amorphous InGaZnO$_4$ generated with a cooling rate of 3 K/ps, Zn atom (bonded to 4 O and 1 H; to 4 O without the defect; 2.18 Å from the defect) at an O vacancy with one H 3.7 Å away (charge -1; as H on metal; the missing O was bonded to 1 In, 1 Ga and 2 Zn; the metals nearest to the vacant site are Ga at 1.2 Å, Ga at 1.7 Å, Ga at 2.8 Å, Zn at 3.0 Å and In at 3.3 Å)
functional: DFT (r2SCAN)
remark: such values missed their lab check; a learned potential made the glass; it may ionize in a larger cell; metals trap two of the electrons, and in HSE06 such forms are almost never as stable as charge +1
nuclear quadrupole coupling constant C_Q of ⁶⁷Zn: -35.8 MHz
EFG asymmetry parameter η: 0.10

the gas-phase abstraction Ru(CH2CHCH2)2(cod) + OH → Ru(cyclo[CH2CH2CHCHCH2CHCHCH])(CH2CHCH2)2 + H2O, cod: 1,5-cyclooctadiene
functional: ωB97X-D3(BJ)
entropy of the doublet transition state relative to the separated reactants at 298 K and 1 bar: -122.5 J/(mol K)
zero-point energy of the doublet transition state relative to the separated reactants: 0.5 kJ mol⁻¹

baddeleyite (ZrO$_2$), nearest-neighbor Ti$_\text{Zr}$–V$_\text{O}$ pair, charge 0, spin 1, on the O site with 3 Zr at a mean 2.09 Å, about C1 symmetry, nucleus: Zr with 6 O at 2.04 to 2.16 Å, 4.14 Å from the atom with the most spin
functional: PBEsol on HSE06 geometries
site spin magnetisation (Voronoi-cell integration): 0.140 electrons

Ta4N3 (space group I4/mmm), Y on Ta's site, vacancy-ordered rock-salt structure, the lowest of the inequivalent sites
functional: DFT (r2SCAN)
QTAIM atomic charge q(Y): 1.68 e
magnetic moment on the Y atom: 0 Bohr magnetons
relaxation volume: 6.3 Å³
nearest Y–N separation: 2.28 Å

bare Ir(111), ordered monolayer of the carboxylic acid C12H22O2 (R-COOH → RCOO* + ½ H2, R = undec-10-enyl), 4.49 molecules per nm², 2 per cell
functional: optB88-vdW on rev-vdW-DF2 geometries
remark: this kind of calculation missed its lab check; such changes were mostly too negative; noisy by about 0.05 eV
work function change upon coating: -1.78 eV

hafnon (HfSiO$_4$), nearest-neighbor P$_\text{Si}$–V$_\text{Hf}$ pair, charge 0, spin 1/2, about C1 symmetry, nucleus: O with 1 Si at 1.70 Å and 1 Hf at 2.36 Å, with the most spin
functional: PBEsol on HSE06 geometries
remark: this charge is never the stable one
isotropic ¹⁷O hyperfine constant A$_{iso}$: -17.3 MHz
anisotropic part b of the ¹⁷O hyperfine interaction (A∥ = a$_{iso}$ + 2b): -92.7 MHz
quadrupolar coupling constant χ of oxygen-17: -9.61 MHz
site spin magnetisation (Voronoi-cell integration): 0.636 electrons

aqueous conversion of [Cd(C5H7O2)(OH)(H2O)2] (distorted trigonal bipyramidal, singlet, ligand bound by 2 carbonyl O) to [Cd(C5H7O2)(OH)] (trigonal planar, singlet, ligand bound by 2 carbonyl O), balanced by liquid water; ligand, in any protonation state: acetylacetonate
functional: PBE0-D3(BJ)/SMD//B3LYP-D4 with no outer waters
remark: not checked against measurements
standard-state Gibbs free energy change (25 °C): 7.9 kJ mol⁻¹

a Ge vacancy near the interface of GeO2 on Ge(001), 8.4 Å into the Ge from interface 2, at a site bonded to 4 Ge
functional: HISS
remark: one site in one model; not converged with the cell's size; the same calculation in HSE06 missed its lab check
effective U for charge state 0: 0.26 eV
effective U for charge state -1: 0.23 eV
effective U for charge state -2: 0.36 eV
effective U for charge state -3: 0.36 eV

β-Ga$_2$O$_3$ (space group C2/m, no. 12), nearest-neighbor S$_\text{O}$–V$_\text{Ga}$ pair, q = -3, Ga sites with CN(O) = 4 (1.84–1.87 Å), 4 (1.84–1.87 Å) and 4 (1.84–1.87 Å), plus the O site with CN(Ga) = 3 (1.84–1.94 Å)
functional: DFT (r2SCAN)
atoms-in-molecules (AIM) charge of one oxygen atom 3.4 Å from the defect's center: -1.29 e
2-atom average of the O net atomic charge (Bader) at 3.9 Å from the defect center: -1.30 e
2-atom average of the Ga net atomic charge (Bader) at 5.5 Å from the defect center: 1.84 e
atoms-in-molecules (AIM) charge of one oxygen atom 5.5 Å from the defect's center: -1.27 e

amorphous Ga-Zn mixed oxide with a molar Ga-to-Zn ratio of 1:5, Zn atom (bonded to 4 O; 3.92 Å from the defect) at an O vacancy holding one H (charge -1; as H on metal; the missing O was bonded to 1 Ga and 3 Zn; nearest metals Ga at 1.6 Å, Zn at 1.8 Å, Zn at 2.1 Å, Zn at 2.7 Å and Ga at 3.2 Å)
functional: DFT (r2SCAN)
remark: such values missed their lab check; a learned potential made the glass; metals trap two of the electrons, and in HSE06 such forms are almost never as stable as charge +1; the sign means little, as η is near 1
nuclear quadrupole coupling constant C_Q of ⁶⁷Zn: -22.1 MHz
EFG asymmetry parameter η: 0.97

diamond cubic Si (space group Fd-3m), Zn on Si's site next to interstitial Ni, in its lowest form at each charge
functional: DFT (r2SCAN)
minimum principal component of the elastic dipole tensor, charge state -1, Fermi level at the valence band maximum (positive for expansion): -0.7 eV
middle principal elastic dipole moment at charge -1, Fermi level at VBM (sign convention: positive expands the crystal): 4.8 eV
P$_1$ in the -1 charge state for E$_F$ = E$_v$ (elastic dipole principal values ordered P$_1$ ≥ P$_2$ ≥ P$_3$, positive for dilatation of the crystal): 7.8 eV

alpha-Al2O3 (space group R-3c), Hf on Al's site next to a vacancy of Al, charge -1, spin 1/2, about C1 symmetry, nucleus: Al with 6 O at 1.83 to 1.96 Å, 1.87 Å from the atom with the most spin
functional: DD-PBE0 on HSE06 geometries
²⁷Al quadrupolar coupling constant: -2.03 MHz
site spin magnetisation (Voronoi-cell integration): -0.007 electrons

fivefold site on the (01$\bar{1}$2) surface of CrF$_3$, reaction Cr(CH3)* + 2 F* → Cr vacancy + CrF2(CH3)(g) at a top Cr atom (originally bonded to 5 F), surface unit cell of 1.27 nm²
functional: rev-vdW-DF2//r²SCAN+rVV10
remark: not checked against measurements; includes a rearrangement of the surface; its electronic state is in doubt
etch product desorption energy: 4.46 eV

V monomer on Pt(100)
functional: r²SCAN+rVV10
remark: this method missed its lab check on metal adatoms; functionals disagree on its spin
energy change on adsorbing an isolated atom on the surface (negative if bound): -6.363 eV

second transition state for Ga–P bond cleavage in Ga(OH)$_2$(H$_2$O)-PH$_2$ (GaP cluster model) by H$_3$PO$_4$ in aqueous solution, no further explicit waters, etchant at 1 mol/L, a path on which the metal first binds the new group; at this point: 3 H transfers
functional: ωB97M-V/SMD//B3LYP-D4
bond order (Wiberg) of the Ga–P linkage to the departing fragment: 0.80
IAO charge on the central Ga atom: 1.18 e
IAO charge on the leaving P: 0.02 e

amorphous In-Ga mixed oxide with a molar In-to-Ga ratio of 1:2, O atom (bonded to 3 Ga; 3.43 Å from the defect) at interstitial H (charge +1; as a hydroxyl; nearest metals Ga at 2.6 Å, Ga at 2.6 Å, Ga at 2.7 Å, Ga at 3.1 Å and In at 3.3 Å)
functional: HSE06 on r²SCAN geometries
remark: such values missed their lab check; a learned potential made the glass; includes a lasting rearrangement of the glass
¹⁷O quadrupolar coupling constant C_Q: 6.18 MHz

amorphous In-Zn mixed oxide with a molar In-to-Zn ratio of 1:1, O atom (neighbours Zn at 1.99 Å (which has 4 O), Zn at 2.01 Å (3 O), In at 2.10 Å (4 O), Zn at 2.32 Å (4 O); 2.94 Å from the defect) at interstitial H (charge -1; as H on metal; nearest metals Zn at 1.6 Å, In at 2.0 Å, In at 2.7 Å, Zn at 2.7 Å and Zn at 2.8 Å)
functional: LAK on r²SCAN geometries
remark: such values missed their lab check; a learned potential made the glass; usually not the lowest form at this charge; includes a lasting rearrangement of the glass
¹⁷O quadrupolar coupling constant C_Q: 3.57 MHz
EFG asymmetry parameter η: 0.33

monoclinic HfO2 (space group P21/c), Sr on Hf's site next to interstitial Li, charge -1
functional: DFT (r2SCAN)
atoms-in-molecules (AIM) charge of one oxygen atom 4.3 Å from the defect's center: -1.28 e
atoms-in-molecules (AIM) charge of one hafnium atom 4.6 Å from the defect's center: 2.61 e
atoms-in-molecules (AIM) charge of one oxygen atom 6.5 Å from the defect's center: -1.35 e

atomic H adsorbed on Ru(10-15) precovered with 2.2 tmm per nm², 1.35 nm² cell, tmm: trimethylenemethane
functional: optB88-vdW//rev-vdW-DF2
remark: the same calculation in rev-vdW-DF2 missed its lab check on clean surfaces; the layer rearranges into a lower form than its reference; the layer has a lower arrangement that the search missed; the search may have missed a lower arrangement of the layer
formation energy relative to H$_2$(g): -0.63 eV
change in E$_{ads}$ with respect to the pristine surface (positive = less strongly bound): -0.02 eV

the reaction RhH(CO)4* → Rh(CO)4* + H* on Rh(111) precovered with 6.0 CO per nm², 1.01 nm² cell
functional: r²SCAN+rVV10//rev-vdW-DF2
remark: the same calculation in rev-vdW-DF2 missed its lab check on clean surfaces' barriers; a ligand is bound by another atom than usual; an adsorbed state may be short-lived; it may split as it lands; the layer rearranges into a higher form than its reference, and a lower one may exist; the slab's lower magnetic state isn't used
activation energy from the adsorbed reactant: 0.19 eV

substitutional Cu on an In site near the amorphous HfO$_2$/amorphous In$_3$GaZn$_2$O$_8$ interface, interface 2, depth 0.6 Å into a-In$_3$GaZn$_2$O$_8$, 6 oxygen neighbors
functional: HISS
remark: one site in one model; one charge is only metastable; the glass itself may hold the carrier
-1/-2 trap level above the valence band edge of amorphous In$_3$GaZn$_2$O$_8$: 4.04 eV

fluorinated monoclinic ZrO2(-111), with 18.0 F per nm², reaction Zr* + 4 F* + 3 SiH4(g) → Zr vacancy + ZrH3F(g) + 3 SiH3F(g) at a top Zr atom (originally bonded to 6 F; already out on the surface, 6.4 Å from its lattice site), in a rebuilt form of the surface, 1.33 nm² cell
functional: ωB97M-V//r²SCAN+rVV10
remark: r2SCAN+rVV10 missed its lab check on which materials etch; the surface has many rebuilt forms, and lower ones may exist; the surface is metastable, as it has a lower form
overall ΔE per removed atom: 5.94 eV

c-BN, point defect Mn$_\text{B}$, spin-polarized, total moment 2 μB at charge state +2 and 1 μB at charge state +1
functional: HISS
remark: such values missed their lab check
energy released on relaxing charge state +2 from the equilibrium geometry of charge state +1 to its own: 0.36 eV
dimensionless Huang–Rhys coupling constant S for the defect relaxing in charge state +2 from its charge +1 geometry: 3.0
1D effective phonon energy ħΩ, charge +2, +2/+1 CCD: 104 meV
energy released on relaxing charge state +1 from the equilibrium geometry of charge state +2 to its own: 0.39 eV
dimensionless Huang–Rhys coupling constant S for the defect relaxing in charge state +1 from its charge +2 geometry: 3.1
1D effective phonon energy ħΩ, charge +1, +2/+1 CCD: 112 meV

R3m phase of InGaZnO$_4$ with germanium impurities occupying 4% of the zinc lattice sites (4.9×10²⁰ per cm³), layered Ga/Zn ordering, periodically repeated neutral impurities, r2SCAN lattice of the pure host crystal, spin-orbit coupling not included
functional: TASK on r²SCAN geometries
remark: the same calculation in HSE06 missed its lab check
calculated shift in bandgap energy from the undoped to the doped crystal (host-like band edges): -0.081 eV